DFT results

## MnGaO3 (P21)
HSE06 hybrid DFT results
net magnetization: 0.20 Bohr magnetons per atom

## MoCrO4 (#65)
r²SCAN+U results
net magnetization: 0.67 Bohr magnetons per atom

## ZrHf3N4 (#221)
r2SCAN meta-GGA results
net magnetization: 0.00 Bohr magnetons per atom

## GaInO2 (#155)
r2SCAN meta-GGA results
net magnetization: 0.00 Bohr magnetons per atom

## Co2TlO4 (#11)
r2SCAN meta-GGA results
remark: the magnetic order is undecided
net magnetization: 0.00 Bohr magnetons per atom

## chromium diboride (#55)
r2SCAN meta-GGA results
net magnetization: 0.00 Bohr magnetons per atom

## Ga2CaTe4 (#66)
r²SCAN+rVV10 results
net magnetization: 0.00 Bohr magnetons per atom

## NiP4 (P21/c)
r2SCAN meta-GGA results
net magnetization: 0.00 Bohr magnetons per atom

## CrTaO4 (P-421m)
r2SCAN meta-GGA results
net magnetization: 0.00 Bohr magnetons per atom

## GaAl2Te3 (C2/m)
r²SCAN+rVV10 results
net magnetization: 0.00 Bohr magnetons per atom

## Cu4HfW3O16 (P1)
r2SCAN meta-GGA results
remark: the magnetic order is undecided
net magnetization: 0.00 Bohr magnetons per atom

## CuHf3C2 (#194)
r2SCAN meta-GGA results
net magnetization: 0.00 Bohr magnetons per atom

## MoWC2 (#187)
r2SCAN meta-GGA results
net magnetization: 0.00 Bohr magnetons per atom

## Al3ZnCu2PdRh (#99)
r2SCAN meta-GGA results
net magnetization: 0.02 Bohr magnetons per atom

## Ga5Pt3 (#87)
r2SCAN meta-GGA results
net magnetization: 0.00 Bohr magnetons per atom

## Na2Au3Si4O8 (P6/mmm)
r2SCAN meta-GGA results
net magnetization: 0.00 Bohr magnetons per atom

## WPN (#156)
HSE06 hybrid DFT results
net magnetization: 0.00 Bohr magnetons per atom

## Ru3ZrC (#221)
HSE06 hybrid DFT results
net magnetization: 0.00 Bohr magnetons per atom

## TcWTa2Y12O28 (#3)
r2SCAN meta-GGA results
net magnetization: 0.00 Bohr magnetons per atom

## LiIr2Si2 (I4/mmm)
r2SCAN meta-GGA results
net magnetization: 0.00 Bohr magnetons per atom

## FeB4 (Pnnm)
r2SCAN meta-GGA results
remark: the magnetic order is undecided
net magnetization: 0.04 Bohr magnetons per atom

## Pd2YP2 (#139)
r2SCAN meta-GGA results
net magnetization: 0.00 Bohr magnetons per atom

## HfAg2O3 (#182)
r2SCAN meta-GGA results
net magnetization: 0.00 Bohr magnetons per atom

## InTa3KSb4 (#191)
r2SCAN meta-GGA results
net magnetization: 0.00 Bohr magnetons per atom